{"formula": "Ca2BiMnSe4", "sg": "P4/mmm, no. 123", "xc": "r2SCAN+rVV10", "incompressibility [GPa]": 58}
{"formula": "CdZn3Se4", "sg": "Pmn21", "xc": "r2SCAN+rVV10", "incompressibility [GPa]": 64}
{"formula": "Ga4BiSb3", "sg": "P-43m", "xc": "r²SCAN", "incompressibility [GPa]": 50}
{"formula": "Cu3In2GaO6", "sg": "P63/mcm, no. 193", "xc": "r2SCAN+U", "incompressibility [GPa]": 149}
{"formula": "NaTlO2", "sg": "R-3m, no. 166", "xc": "r²SCAN", "incompressibility [GPa]": 89}
{"formula": "V2Mo3", "sg": "R-3m, no. 166", "xc": "r²SCAN", "incompressibility [GPa]": 243}
{"formula": "Zr2VCo", "sg": "Pnma, no. 62", "xc": "r²SCAN", "incompressibility [GPa]": 107}
{"formula": "BaCr2VO6", "sg": "C2/m", "xc": "r2SCAN+U", "incompressibility [GPa]": 118}
{"formula": "La2BiV2O8(PO4)", "sg": "C2/c, no. 15", "xc": "r²SCAN", "incompressibility [GPa]": 123}
{"formula": "Fe5NbO10", "sg": "P-1", "xc": "r2SCAN+U", "incompressibility [GPa]": 193}
{"formula": "Cs3Rb6Tl3Re12Te29Se", "sg": "R3, no. 146", "xc": "r2SCAN+rVV10", "incompressibility [GPa]": 19}
{"formula": "zinc silicon arsenide (ZnSiAs2)", "sg": "Pna21, no. 33", "xc": "r2SCAN+rVV10", "incompressibility [GPa]": 79}
{"formula": "HfZr5C6", "sg": "C2/m, no. 12", "xc": "r²SCAN", "incompressibility [GPa]": 233}
{"formula": "Cu2Pt4SiB2S10", "sg": "Pmna", "xc": "r²SCAN", "incompressibility [GPa]": 104}
{"formula": "NiIr2Zn", "sg": "I4/mmm, no. 139", "xc": "r²SCAN", "incompressibility [GPa]": 242}
{"formula": "TlCuO", "sg": "Pnma, no. 62", "xc": "r2SCAN+U", "incompressibility [GPa]": 21}
{"formula": "Ba2SbF7", "sg": "P21/c", "xc": "r2SCAN+rVV10", "incompressibility [GPa]": 49}
{"formula": "dicobalt phosphide (Co2P)", "sg": "Fm-3m, no. 225", "xc": "r²SCAN", "incompressibility [GPa]": 244}
{"formula": "Tl2CdSiS4", "sg": "I-42m, no. 121", "xc": "r2SCAN+rVV10", "incompressibility [GPa]": 37}
{"formula": "YSbO3", "sg": "Pnma, no. 62", "xc": "r2SCAN+rVV10", "incompressibility [GPa]": 116}
{"formula": "ErHgTl", "sg": "P63mc, no. 186", "xc": "r²SCAN", "incompressibility [GPa]": 69}
{"formula": "BiMg2VO6", "sg": "Pnma", "xc": "r2SCAN+rVV10", "incompressibility [GPa]": 92}
{"formula": "CoBO3", "sg": "R-3c", "xc": "r2SCAN+U", "incompressibility [GPa]": 241}
{"formula": "Zn6Ga2Sb4Te5", "sg": "P21", "xc": "r2SCAN+rVV10", "incompressibility [GPa]": 50}
{"formula": "Re2SiO6", "sg": "P-31m", "xc": "PBEsol", "incompressibility [GPa]": 323}
{"formula": "LiHgAsS4", "sg": "I-4, no. 82", "xc": "r2SCAN+rVV10", "incompressibility [GPa]": 34}
{"formula": "Ti9N8", "sg": "P-31m, no. 162", "xc": "r²SCAN", "incompressibility [GPa]": 264}
{"formula": "Rb2UWSb2O12", "sg": "Pmc21, no. 26", "xc": "r²SCAN", "incompressibility [GPa]": 85}
{"formula": "Cu6AlSi", "sg": "Pmm2, no. 25", "xc": "r²SCAN", "incompressibility [GPa]": 154}
{"formula": "Mo5SiP4", "sg": "P-6m2", "xc": "r²SCAN", "incompressibility [GPa]": 225}
{"formula": "Tc5Si3", "sg": "Pbam, no. 55", "xc": "r²SCAN", "incompressibility [GPa]": 259}
{"formula": "ScMgTiB6", "sg": "P6/mmm, no. 191", "xc": "r²SCAN", "incompressibility [GPa]": 195}